Calculated properties

Q: What does WC give for TaMoN2 (Pnnm)?
A: The mean density of states in a window of roughly ±0.2 eV centred on EF is 0.456 states/eV per atom.

Task: estimate the PBEsol result for CdTiBi2 (R-3m).
Answer: mean density of states in a window of roughly ±0.2 eV centred on EF 0.721 states/eV per atom and Fermi-surface average of vF 4.914 10⁵ m/s

Task: estimate the PBE+D3(BJ) result for ReSSe (P6_3mc) (under 1 GPa).
Answer: mean density of states in a window of roughly ±0.2 eV centred on EF 0.715 states/eV per atom

Q: What does r2SCAN+rVV10 give for Pb3Na (P4/mmm) (remark: doubtful)?
A: The mean density of states in a window of roughly ±0.2 eV centred on EF is 0.470 states/eV per atom and the Fermi-surface average of vF is 6.105 10⁵ m/s.

Q: What does PBE give for ordered Hf0.5Zr0.5N (P-6m2) (biaxial ε∥ = -1.5%, (11-20) plane)?
A: The mean density of states in a window of roughly ±0.2 eV centred on EF is 0.251 states/eV per atom, the strain energy is 9.687 meV per atom and the ⟨σ∥⟩ (tension positive) is -8.858 GPa.

Task: estimate the PBE result for ordered SnS0.5Se1.5 (P3m1) (lattice fixed to that of Mo2SSe3).
Answer: mean density of states in a window of roughly ±0.2 eV centred on EF 0.502 states/eV per atom

Q: What does RPBE give for Sn2Fe5HfGe2 (Cm)?
A: The mean density of states in a window of roughly ±0.2 eV centred on EF is 0.682 states/eV per atom, the spin polarization P close to the Fermi level is -28.57 % and the maximum local spin moment is 2.472 μ_B.

Q: What does PBEsol give for TaNbCN (P4/mmm) (+4.5% uniaxial strain along [001])?
A: The mean density of states in a window of roughly ±0.2 eV centred on EF is 0.397 states/eV per atom and the Fermi-surface average of vF is 8.089 10⁵ m/s.

Q: What does revTPSS give for TiTaCN (R3m)?
A: The mean density of states in a window of roughly ±0.2 eV centred on EF is 0.321 states/eV per atom and the Fermi-surface average of vF is 6.920 10⁵ m/s.

Task: estimate the PBE result for CoSc3C4 (Immm) (biaxial ε∥ = -1%, (001) plane).
Answer: mean density of states in a window of roughly ±0.2 eV centred on EF 0.380 states/eV per atom, strain energy 2.987 meV per atom and ⟨σ∥⟩ (tension positive) -4.197 GPa

Task: estimate the PBE result for Al4Ni2W3 (C222) (under 2.5 GPa).
Answer: mean density of states in a window of roughly ±0.2 eV centred on EF 0.727 states/eV per atom

Q: What does PBE give for HgLi4GeO4 (C2/m) (under 12 GPa) (remark: doubtful)?
A: The mean density of states in a window of roughly ±0.2 eV centred on EF is 0.144 states/eV per atom.